Calculations on CsAuSe (Cmcm, no. 63) (under biaxial strain of +0.75% in the (001) plane) with GGA-PBEsol (remark: without LO-TO splitting) yield a highest phonon wavenumber at q = 0 (without LO–TO splitting) of 234 1/cm.